Formula, Symmetry, Case, Theory, Result
strontium scandium oxide SrSc2O2, #139, (107) surface plane, DFT (PBEsol), surface energy 0.75 J/m2
CuIn2Se4, I-4, -, DFT (r2SCAN), density ρ 5.48 g/cm3; ΔE vs. competing phases 56 meV/atom; E_coh 3.20 eV atom⁻¹; D(E_F) 0.71 per eV per atom